When the etch step O2(g) → O (on 1 Mo and 1 S) + O (on 3 Mo) (O2 breaking its O-O bond) on monolayer MoS2, with one top S in 16 missing (1.40 nm² cell) is calculated with r2SCAN+rVV10 (remark: charges from the smooth valence density), the Bader charge of the reacting Mo atom at the transition state is 1.48 e and the Bader charge of the reacting S atom at the transition state is -0.29 e.